Computed values

amorphous InGaZnO4 of low density (4.75 g/cm³), 96 O atoms, defect-free, quenched sample 7 by HSE06 on r²SCAN geometries (remark: such values missed their lab check; a learned potential made the glass) → mean size of the quadrupole coupling C_Q of ¹⁷O (over all) 4.37 MHz, mean size of the quadrupole coupling C_Q of ¹⁷O (over the 66 bonded to 3 metals) 4.98 MHz, mean size of the quadrupole coupling C_Q of ¹⁷O (over the 30 bonded to 4 metals) 3.04 MHz
non-crystalline In–Ga–Zn oxide with [In]:[Ga]:[Zn] = 10:1:1, 105 O atoms, defect-free, melt-quenched sample 4 by LAK on r²SCAN geometries (remark: such values missed their lab check; a learned potential made the glass) → mean size of the quadrupole coupling C_Q of ¹⁷O (over all) 2.94 MHz, mean size of the quadrupole coupling C_Q of ¹⁷O (over the 40 bonded to 3 metals) 4.34 MHz, mean size of the quadrupole coupling C_Q of ¹⁷O (over the 65 bonded to 4 metals) 2.08 MHz
non-crystalline In–Ga–Zn oxide with [In]:[Ga]:[Zn] = 2:1:3, 90 O atoms, defect-free, melt-quenched sample 2 by LAK on r²SCAN geometries (remark: such values missed their lab check; a learned potential made the glass) → mean size of the quadrupole coupling C_Q of ¹⁷O (over all) 2.99 MHz, mean size of the quadrupole coupling C_Q of ¹⁷O (over the 27 bonded to 3 metals) 3.98 MHz, mean size of the quadrupole coupling C_Q of ¹⁷O (over the 63 bonded to 4 metals) 2.56 MHz
non-crystalline In–Ga–Zn oxide with [In]:[Ga]:[Zn] = 3:1:2, 96 O atoms, defect-free, melt-quenched sample 5 by r²SCAN with semicore states (remark: such values missed their lab check; a learned potential made the glass) → mean size of the quadrupole coupling C_Q of ¹⁷O (over all) 3.48 MHz, mean size of the quadrupole coupling C_Q of ¹⁷O (over the 45 bonded to 3 metals) 4.70 MHz, mean size of the quadrupole coupling C_Q of ¹⁷O (over the 51 bonded to 4 metals) 2.40 MHz
non-crystalline In–Ga–Zn oxide with [In]:[Ga]:[Zn] = 1:1:2, 90 O atoms, defect-free, melt-quenched sample 6 by r²SCAN with semicore states (remark: such values missed their lab check; a learned potential made the glass) → mean size of the quadrupole coupling C_Q of ¹⁷O (over all) 3.53 MHz, mean size of the quadrupole coupling C_Q of ¹⁷O (over the 35 bonded to 3 metals) 5.07 MHz, mean size of the quadrupole coupling C_Q of ¹⁷O (over the 54 bonded to 4 metals) 2.55 MHz
amorphous In-Ga-Zn oxide (In:Ga:Zn = 2:1:2), 91 O atoms, defect-free, quenched sample 3 by HSE06 on r²SCAN geometries (remark: such values missed their lab check; a learned potential made the glass) → mean size of the quadrupole coupling C_Q of ¹⁷O (over all) 3.26 MHz, mean size of the quadrupole coupling C_Q of ¹⁷O (over the 28 bonded to 3 metals) 4.68 MHz, mean size of the quadrupole coupling C_Q of ¹⁷O (over the 62 bonded to 4 metals) 2.63 MHz
indium gallium oxide (amorphous, 1 In per 1 Ga), 108 O atoms, defect-free, melt-quenched sample 4 by r²SCAN with semicore states (remark: such values missed their lab check; a learned potential made the glass) → mean size of the quadrupole coupling C_Q of ¹⁷O (over all) 4.43 MHz, mean size of the quadrupole coupling C_Q of ¹⁷O (over the 75 bonded to 3 metals) 5.12 MHz, mean size of the quadrupole coupling C_Q of ¹⁷O (over the 31 bonded to 4 metals) 2.67 MHz
non-crystalline In–Ga–Zn oxide with [In]:[Ga]:[Zn] = 1:3:6, 84 O atoms, defect-free, melt-quenched sample 3 by HSE06 on r²SCAN geometries (remark: such values missed their lab check; a learned potential made the glass) → mean size of the quadrupole coupling C_Q of ¹⁷O (over all) 3.93 MHz, mean size of the quadrupole coupling C_Q of ¹⁷O (over the 42 bonded to 3 metals) 5.04 MHz, mean size of the quadrupole coupling C_Q of ¹⁷O (over the 42 bonded to 4 metals) 2.83 MHz
amorphous In-Ga-Zn oxide (In:Ga:Zn = 2:1:1), 99 O atoms, defect-free, quenched sample 3 by HSE06 on r²SCAN geometries (remark: such values missed their lab check; a learned potential made the glass) → mean size of the quadrupole coupling C_Q of ¹⁷O (over all) 3.73 MHz, mean size of the quadrupole coupling C_Q of ¹⁷O (over the 45 bonded to 3 metals) 4.85 MHz, mean size of the quadrupole coupling C_Q of ¹⁷O (over the 54 bonded to 4 metals) 2.80 MHz
indium zinc oxide (amorphous, 1 In per 3 Zn), 81 O atoms, defect-free, melt-quenched sample 3 by HSE06 on r²SCAN geometries (remark: such values missed their lab check; a learned potential made the glass) → mean size of the quadrupole coupling C_Q of ¹⁷O (over all) 2.45 MHz, mean size of the quadrupole coupling C_Q of ¹⁷O (over the 4 bonded to 3 metals) 3.90 MHz, mean size of the quadrupole coupling C_Q of ¹⁷O (over the 74 bonded to 4 metals) 2.37 MHz, mean size of the quadrupole coupling C_Q of ¹⁷O (over the 3 bonded to 5 metals) 2.43 MHz
In2O3 in the amorphous phase, no defects introduced by HSE06 on r²SCAN geometries (remark: such values missed their lab check; a learned potential made the glass) → mean size of the quadrupole coupling C_Q of ¹⁷O (mean over 4 quenched samples) 3.28 MHz, mean size of the quadrupole coupling C_Q of ¹⁷O (lowest of 4 quenched samples) 3.10 MHz, mean size of the quadrupole coupling C_Q of ¹⁷O (highest of 4 quenched samples) 3.51 MHz, scatter (1σ) of the mean size of the quadrupole coupling C_Q of ¹⁷O (over 4 quenched samples) 0.17 MHz
gallium zinc oxide (amorphous, 5 Ga per 1 Zn), 102 O atoms, defect-free, melt-quenched sample 2 by r²SCAN with semicore states (remark: such values missed their lab check; a learned potential made the glass) → mean size of the quadrupole coupling C_Q of ¹⁷O (over all) 4.91 MHz, mean size of the quadrupole coupling C_Q of ¹⁷O (over the 3 bonded to 2 metals) 5.16 MHz, mean size of the quadrupole coupling C_Q of ¹⁷O (over the 89 bonded to 3 metals) 5.12 MHz, mean size of the quadrupole coupling C_Q of ¹⁷O (over the 10 bonded to 4 metals) 2.96 MHz